Simulation summary

* C on Si's site near the interface of SiO2 on the polar faces of 4H-SiC, 1.4 Å into the 4H-SiC from interface 2, the C face, (000-1), of 4H-SiC against SiO2: TASK (remark: one site in one model; one charge is only metastable; includes a wider rearrangement of the stack; the same calculation in HSE06 missed its lab check) transition level above valence band of 4H-SiC (0/-2) 3.14 eV, transition level above valence band of 4H-SiC (-1/-2) 3.08 eV